| compound | space group | case | observed | functional | remark | result |
|---|---|---|---|---|---|---|
| Ni substitutional at the Se site of freestanding single-layer 2H-MoSe2 | - | - | - | dielectric-dependent range-separated hybrid r2SCAN | the defect holds the carrier little better than the perfect sheet does; a charge is only barely stable; such values missed their lab check | (2-/-) thermodynamic transition level above the valence band edge 2.41 eV; (2-/-) thermodynamic transition level below the conduction band edge 0.02 eV; CTL (-1/-2) w.r.t. vacuum -3.57 eV |
| rhombohedral bismuth telluride | - | As-for-Te substitution, site 6c, coordination 3 Bi + 2 Te, d_mean = 3.36 Å | - | HSE06 + a hydrogenic model with r2SCAN's band mass | spin-orbit coupling matters here, and is left out; this method missed its lab check | (-/0) thermodynamic transition level above the valence band edge 0.00 eV; (-/0) thermodynamic transition level below the conduction band edge 0.83 eV |
| beta-silicon carbide | - | In-for-C substitution | - | r2SCAN with HSE06 band edges | a charge may not be stable; an unsure finite-size correction; this method missed its lab check | (3+/4+) thermodynamic transition level above the valence band edge 0.23 eV; (3+/4+) thermodynamic transition level below the conduction band edge 2.00 eV |
| monoclinic hafnium oxide | P2_1/c | N interstitial next to a Si-for-Hf substitution, most favourable atomic arrangement for each defect charge | - | r2SCAN | not checked against measurements | (-/+) thermodynamic transition level above the valence band edge 1.82 eV; shift per unit pressure of the (+1/-1) defect level measured from the valence band edge, E_T − E_V 15 meV/GPa; shift per unit pressure of the (+1/-1) trap depth measured from the conduction band edge, E_C − E_T -10 meV/GPa |
| c-silicon | - | substitutional Ni, most favourable atomic arrangement for each defect charge | Si (Fd-3m): defect level above the valence band 0.17 eV (single crystal, for Ni, donor, substitutional, DLTS) | DD-r2SCAN | the spin is unsure | (0/+) thermodynamic transition level above the valence band edge 0.17 eV; shift per unit pressure of the (+1/0) defect level measured from the valence band edge, E_T − E_V -11 meV/GPa; shift per unit pressure of the (+1/0) trap depth measured from the conduction band edge, E_C − E_T -6 meV/GPa |
| sapphire (alumina) | - | Ag interstitial | - | r2SCAN with HSE06 band edges | a lower state may be missing; the guest may have taken a host atom's site; less sure for a partly filled d or f shell; the host's gap may be too narrow | (+/2+) thermodynamic transition level above the valence band edge 2.76 eV; (+/2+) thermodynamic transition level below the conduction band edge 5.35 eV; (-/+) thermodynamic transition level above the valence band edge 6.74 eV; (-/+) thermodynamic transition level below the conduction band edge 1.37 eV |
| IGZO (InGaZnO4) | P2/m | Re-for-Ga substitution, cation-ordered structure, lowest-energy configuration for each charge state | - | DD-r2SCAN | not checked against measurements | (3+/4+) thermodynamic transition level above the valence band edge 0.76 eV; shift per unit pressure of the (+4/+3) defect level measured from the valence band edge, E_T − E_V -42 meV/GPa; shift per unit pressure of the (+4/+3) trap depth measured from the conduction band edge, E_C − E_T 65 meV/GPa |
| c-boron nitride | - | N vacancy next to a C-for-N substitution, most favourable atomic arrangement for each defect charge | - | DD-r2SCAN | not checked against measurements | (+/2+) thermodynamic transition level above the valence band edge 1.54 eV; shift per unit pressure of the (+2/+1) defect level measured from the valence band edge, E_T − E_V -15 meV/GPa; shift per unit pressure of the (+2/+1) trap depth measured from the conduction band edge, E_C − E_T 19 meV/GPa |
| ZB indium arsenide | - | F interstitial | - | r2SCAN+rVV10 with HSE06 band edges + a hydrogenic model with r2SCAN's band mass | a lower state may be missing; spin-orbit coupling matters here, and is left out; this method missed its lab check | (-/0) thermodynamic transition level above the valence band edge 0.02 eV; (-/0) thermodynamic transition level below the conduction band edge 0.40 eV |
| Te_S in free-standing monolayer GaS | - | - | - | rev-vdW-DF2 | such values missed their lab check | (0/+) thermodynamic transition level above the valence band edge -0.34 eV; (0/+) thermodynamic transition level below the conduction band edge 2.77 eV; CTL (+1/0) w.r.t. vacuum -6.78 eV |
| S on W's site in free-standing monolayer WS2 (2H) under 2% biaxial tension | - | - | - | HSE06 | a charge is only barely stable; such values missed their lab check | (0/+) thermodynamic transition level above the valence band edge 0.04 eV; (0/+) thermodynamic transition level below the conduction band edge 1.83 eV; CTL (+1/0) w.r.t. vacuum -5.98 eV |
| I substituting for Se in free-standing monolayer 1T-PtSe2 | - | - | - | rev-vdW-DF2 | such values missed their lab check | (0/+) thermodynamic transition level above the valence band edge 0.67 eV; (0/+) thermodynamic transition level below the conduction band edge 0.63 eV; CTL (+1/0) w.r.t. vacuum -5.19 eV; (-/0) thermodynamic transition level above the valence band edge 1.50 eV; (-/0) thermodynamic transition level below the conduction band edge -0.19 eV; CTL (0/-1) w.r.t. vacuum -4.36 eV |
| substitutional V on the S site in freestanding monolayer 2H-MoS2 | - | - | - | r2SCAN+rVV10 | such values missed their lab check | (0/+) thermodynamic transition level above the valence band edge 0.31 eV; (0/+) thermodynamic transition level below the conduction band edge 1.46 eV; CTL (+1/0) w.r.t. vacuum -5.85 eV; (-/0) thermodynamic transition level above the valence band edge 1.64 eV; (-/0) thermodynamic transition level below the conduction band edge 0.13 eV; CTL (0/-1) w.r.t. vacuum -4.52 eV |
| disilicon dinitride oxide (Si2ON2) | Cmc2_1 | Fe-for-Si substitution | - | r2SCAN with HSE06 band edges | less sure for a partly filled d or f shell; the host's gap may be too narrow; this method missed its lab check | (0/+) thermodynamic transition level above the valence band edge 0.84 eV; (0/+) thermodynamic transition level below the conduction band edge 5.78 eV; (-/0) thermodynamic transition level above the valence band edge 1.74 eV; (-/0) thermodynamic transition level below the conduction band edge 4.88 eV |
| Ru interstitial in a-GeSe2 | - | energetically preferred site of each cell, arithmetic mean over cells | - | r2SCAN+rVV10 on r2SCAN geometries | not checked against measurements; a learned potential made the glass; the guest binds to a flaw of the glass in some cells; an electronic state is unsure | (0/+) thermodynamic transition level above the valence band edge 0.22 eV; (-/0) thermodynamic transition level above the valence band edge 0.97 eV |
| substrate-free 1L 1T-PtS2 containing an intralayer S interstitial | - | - | - | r2SCAN+rVV10 | the same atoms are lower as another defect; such values missed their lab check | (+/2+) thermodynamic transition level above the valence band edge -0.58 eV; (+/2+) thermodynamic transition level below the conduction band edge 2.64 eV; CTL (+2/+1) w.r.t. vacuum -7.26 eV; (0/+) thermodynamic transition level above the valence band edge 0.49 eV; (0/+) thermodynamic transition level below the conduction band edge 1.57 eV; CTL (+1/0) w.r.t. vacuum -6.19 eV |
| Nb-on-W substitutional defect in suspended monolayer 2H-WSe2 subjected to 2% equibiaxial tension | - | - | - | dielectric-dependent range-separated hybrid r2SCAN | depends on the cell's size; a charge is only barely stable; such values missed their lab check | (0/+) thermodynamic transition level above the valence band edge 0.07 eV; (0/+) thermodynamic transition level below the conduction band edge 2.21 eV; CTL (+1/0) w.r.t. vacuum -5.77 eV |
| wurtzite GaN | P63mc | interstitial N, net spin 2 μB at charge +1 and 1 μB at charge 0 | - | HSE06 | - | (0/+) thermodynamic transition level above the valence band edge 2.00 eV; (0/+) thermodynamic transition level below the conduction band edge 1.21 eV |
| zinc-blende gallium arsenide | F-43m | Sb-for-Ga substitution | - | r2SCAN with HSE06 band edges | spin-orbit coupling matters here, and is left out | (+/2+) thermodynamic transition level above the valence band edge 0.66 eV; (+/2+) thermodynamic transition level below the conduction band edge 0.70 eV; (0/+) thermodynamic transition level above the valence band edge 1.10 eV; (0/+) thermodynamic transition level below the conduction band edge 0.26 eV |
| rock-salt magnesium oxide | - | Mg vacancy next to a Na-for-Mg substitution, most favourable atomic arrangement for each defect charge | - | DD-r2SCAN | not checked against measurements | (0/+) thermodynamic transition level above the valence band edge 1.39 eV; shift per unit pressure of the (+1/0) defect level measured from the valence band edge, E_T − E_V -6 meV/GPa; shift per unit pressure of the (+1/0) trap depth measured from the conduction band edge, E_C − E_T 71 meV/GPa |
| CuAu-type InGaAs2 | - | indium–arsenic divacancy, atomically ordered alloy, global-minimum geometry for each charge state q | - | DD-r2SCAN | not checked against measurements | (0/+) thermodynamic transition level above the valence band edge 0.15 eV; shift per unit pressure of the (+1/0) defect level measured from the valence band edge, E_T − E_V -8 meV/GPa; shift per unit pressure of the (+1/0) trap depth measured from the conduction band edge, E_C − E_T 108 meV/GPa |
| an extra Sr atom in amorphous Al2O3 | - | mean over cells' lowest sites | - | PBEsol on r2SCAN geometries | not checked against measurements; a learned potential made the glass; charge or spin leaves the guest in some cells; this method may prefer other sites; a charge between them is left out, as it didn't stay on the guest | (0/2+) thermodynamic transition level above the valence band edge 3.36 eV |
| interstitial O in amorphous Ga-Zn oxide (Ga:Zn = 2:1) | - | at a site where it rests at charge 0 as a peroxide ion, with O bonded to Ga at 1.86 Å, Ga at 1.92 Å, and O bonded to Ga at 2.04 Å, Zn at 2.11 Å | - | r2SCAN | a learned potential made the glass; not checked against measurements, and a related check on crystals missed; one site in one model | (2-/0) thermodynamic transition level above the valence band edge 0.00 eV |
| Ti_Mo + H adatom pair in a suspended 2H-MoTe2 monolayer | - | - | - | r2SCAN+rVV10 | the same atoms are lower as another defect; such values missed their lab check | (0/+) thermodynamic transition level above the valence band edge -0.15 eV; (0/+) thermodynamic transition level below the conduction band edge 1.33 eV; CTL (+1/0) w.r.t. vacuum -5.23 eV; (-/0) thermodynamic transition level above the valence band edge 0.47 eV; (-/0) thermodynamic transition level below the conduction band edge 0.70 eV; CTL (0/-1) w.r.t. vacuum -4.60 eV |
| rutile germanium dioxide | - | O vacancy next to an As-for-Ge substitution, most favourable atomic arrangement for each defect charge | - | DD-r2SCAN | its two charges lie on unlike sites or axes; not checked against measurements | (-/+) thermodynamic transition level above the valence band edge 4.41 eV; shift per unit pressure of the (+1/-1) defect level measured from the valence band edge, E_T − E_V 10 meV/GPa; shift per unit pressure of the (+1/-1) trap depth measured from the conduction band edge, E_C − E_T 43 meV/GPa |
| hafnium silicate (HfSiO4) | I4_1/amd | O vacancy, most favourable atomic arrangement for each defect charge | - | DD-r2SCAN | the spin is unsure; not checked against measurements | (2-/0) thermodynamic transition level above the valence band edge 7.20 eV; shift per unit pressure of the (0/-2) defect level measured from the valence band edge, E_T − E_V 14 meV/GPa; shift per unit pressure of the (0/-2) trap depth measured from the conduction band edge, E_C − E_T 10 meV/GPa |
| C-type scandium oxide | - | scandium–oxygen divacancy, most favourable atomic arrangement for each defect charge | - | r2SCAN | one charge would lose its carrier to a band; not checked against measurements | (3-/2-) thermodynamic transition level above the valence band edge 4.62 eV; shift per unit pressure of the (-2/-3) defect level measured from the valence band edge, E_T − E_V 15 meV/GPa; shift per unit pressure of the (-2/-3) trap depth measured from the conduction band edge, E_C − E_T -7 meV/GPa |
| 1T-hafnium disulfide | - | Si interstitial | - | r2SCAN+rVV10 with HSE06 band edges | a lower state may be missing; the guest may have taken a host atom's site; not converged with the cell's size; a charge may not be stable | (2+/4+) thermodynamic transition level above the valence band edge 0.73 eV; (2+/4+) thermodynamic transition level below the conduction band edge 1.12 eV |
| monoclinic gallium oxide | - | Mn-for-Ga substitution, 6-fold O-coordinated Ga site, mean distance 2.00 Å, total magnetic moment 4 μB for q = 0 and 5 μB for q = -1 | - | DD-r2SCAN | - | (-/0) thermodynamic transition level above the valence band edge 3.84 eV; (-/0) thermodynamic transition level below the conduction band edge 1.70 eV |
| alpha-quartz SiO2 | P3221 | As on Si's site next to interstitial H, net spin 1 μB at charge -1 and 0 μB at charge -2, in a metastable form at charge -2 | - | HISS | it has rearranged away from the named sites; one charge is never the lowest (negative U); the pair isn't bound at some charges; this method missed its lab check | (2-/-) thermodynamic transition level above the valence band edge 8.37 eV; (2-/-) thermodynamic transition level below the conduction band edge 0.61 eV |
| α-TeO2 | P41212 | Zn on Te's site | - | r2SCAN with HSE06 band edges | the host's gap may be too narrow; the carriers probably lie mostly on the host's atoms | (2-/0) thermodynamic transition level above the valence band edge 1.15 eV; (2-/0) thermodynamic transition level below the conduction band edge 3.01 eV |
| c-boron phosphide | - | Si-for-B substitution | - | HSE06 + a hydrogenic model with r2SCAN's band mass | this method missed its lab check | (0/+) thermodynamic transition level above the valence band edge 1.91 eV; (0/+) thermodynamic transition level below the conduction band edge 0.06 eV |